Compound; Space group; Case; Method; Typical nearest-neighbour Pd–Pd separation [Å]; Typical nearest-neighbor distance from Pd to Rh [Å]; Typical nearest-neighbour Rh–Rh separation [Å]
Rh; No. 225; Pd randomly substituted for Rh, 5.8 per 100 lattice sites; GGA-PBEsol; 3.41; 2.68; 2.65